DFT results

r²SCAN-D4/SMD//B3LYP-D4 run on aqueous Si-Sn scission with OH⁻ as the etching species (SiF3-SnH3 cluster for SiGeSn), 3 further explicit waters, etchant at 1 mol/L, associative path (remark: this method missed its lab check) finished: Gibbs energy of the fourth intermediate relative to the separated reactants (with the bond broken and a new group on the center, 25 °C) = -83.5 kJ/mol, ΔG (separated reactants → TS5, H transfer, T = 25 °C) = -78.1 kJ mol⁻¹, Gibbs free energy of the product complex relative to the separated reactants at 25 °C = -158.6 kJ mol⁻¹
DLPNO-CCSD(T)/CBS//B3LYP-D4 plus ωB97M-V/SMD solvation run on the aqueous cleavage of the Si-N bond of Si(NH2)2F-NHSiH3 (a cluster model of silicon nitride) by water, 2 further explicit waters, in pure water, associative path (remark: this method missed its lab check) finished: ΔG for forming the fourth intermediate, an adduct, from the isolated reactants at 25 °C = 14.9 kJ mol⁻¹, ΔG(TS5, Si-N breaking) at 25 °C relative to separated reactants = 37.8 kJ mol⁻¹, Gibbs free energy of the product complex relative to the separated reactants at 25 °C = -58.6 kJ mol⁻¹